Calculated properties

Formula & Space group & System & Functional & Result \\
\hline
Cl6 Mg1 Sn1 & R-3 & - & PBEsol & softest optical mode frequency at q = 0 (negative if unstable) 84.83 1/cm \\
Cd3 S3 Te1 Zn1 & P3m1 & (0001) in-plane biaxial strain of -3% & r²SCAN & softest optical mode frequency at q = 0 (negative if unstable) 21.19 1/cm \\
WAg2Cu & I4/mmm & - & r²SCAN & calculated density 12.55 g cm⁻³; mean nearest-neighbor separation 2.781 angstrom; unit-cell edge length a 3.962 angstrom; cell length c 7.809 angstrom; average Ag-site bond length (12 nearest neighbors) 2.788 angstrom \\
Ge4 Pb1 S2 Sn1 Te4 & Cm & (001) in-plane biaxial strain of -1.5% & GLLB-SC & theoretical energy band gap 0.77 eV \\